Computed values

Formula  Symmetry  Case  Functional  Computed band gap E$_{g}$ [eV]  expt.
NaMoIn$_{2}$F$_{6}$  P4/mmm  -  HSE  2.35  -
Ge$_{2}$HfTiO$_{6}$  R3m  -  HSE  3.50  -
LaCuGe$_{2}$  Cmcm  -  BLYP  0.00  -
BaPt2GeBi  P21/m  (010) surface, 9.3 Å film  r2SCAN+SOC  0.00  -
orange mercuric iodide  I4$_{1}$/amd  -  HSE06+D3  2.24  HgI2 (tetragonal, P42/nmc): band gap = 2.13 eV (298 K)
V$_{2}$S  P4/nmm  nanosheet, 1 layer  HSE06+D3(BJ)  0.00  -
Rh4Al  I4/m  (110) surface, 12.6 Å film  EV93  0.00  -
La$_{5}$As$_{4}$S  I4/mmm  -  r²SCAN  0.00  -
Nd$_{2}$CN$_{2}$O$_{2}$  P-3m1  -  HSE  4.56  -
B$_{2}$PAs(110)  I-42d  8.2 Å film  HSE  1.31  -
HfNbCSn  P63mc  -  LDA  0.00  -
MgZr3N4  I4/mmm  (100) surface, 4.5 Å film  HISS  0.00  -